With HSE06, we obtain for Rb4GaI5 (1 0 0) [I4, #79] (11.2 Å film) a γ_surf of 0.09 J/m².
Calculations on In on the Zn site (In_Zn) (next to 4 Al, 4 Ta and 4 Zn) in Ta2Zn3Al3 [Pmmm, #47] (1 in 12) with r²SCAN yield a substitution energy E_sub of 1.09 eV.
Calculations on Pb2SSe [I41/amd] with optB88-vdW (remark: doubtful: it includes the strain energy of another functional's geometry) yield a ΔE_f of -0.71 eV per atom.
Calculations on Hf5NbRu4 [P4/mmm, #123] with PET-OMAD-S (machine-learned potential) yield a c44 of 72.43 GPa, a Poisson's ratio from the Hill-averaged bulk and shear moduli of 0.295, a longitudinal wave velocity of the polycrystalline aggregate of 4.548 km s⁻¹, a speed of sound (shear waves, polycrystal) of 2.451 km s⁻¹ and a Debye temperature Θ_D from the average sound velocity of 316.4 K.
With r²SCAN, we obtain for TiNi2Al (1 1 0) [Fm-3m, #225] (8.2 Å film) a workfunction of 4.28 eV.
Calculations on TaTi6Nb5Al12 [I4mm, #107] with HSE06 (remark: doubtful: it includes the strain energy of another functional's geometry) yield a mixing energy relative to TiNbAl2 and TaTiAl2 in the P4/mmm structure of 0.315 meV atom⁻¹.
Calculations on a neutral N vacancy (next to 2 Ge and 1 Si) in SnGe4SiN8 [I-4] (28-atom cell) with TM yield a M_tot per cell of 1 μB and a max. atomic spin moment m_s of 0.204 μB.
Calculations on a neutral Se self-interstitial (Se_i) in PbCd5Se6 [R3, #146] (24-atom cell) with DSH+SOC yield a calculated maximum bandgap in the neighbourhood of the Fermi energy of 1.613 eV and a calculated gap between the highest occupied and lowest unoccupied levels of 1.613 eV.
With HSE06, we obtain for Ga on the In site (Ga_In) in Mg2NbRh4In [P4/mmm, #123] (1 in 4) a substitution energy E_sub of -0.44 eV.
Calculations on V substituting for Mn (site 1 of 3) in MnGa [R-3m] (1 in 13) with r²SCAN (remark: doubtful) yield a substitution energy E_sub of -0.79 eV.
With WC, we obtain for Sn substituting for Mg in MgScCu2 [Fm-3m] (1 in 8) a near-Fermi-level density of states (DOS, window half-width ≈ 0.4 eV) of 0.578 states/eV per atom.
Calculations on a neutral F interstitial in LuF3 [Pm-3m] (32-atom cell) with PBEsol yield a M_tot per cell of 1 μB and a max. atomic spin moment m_s of 0.454 μB.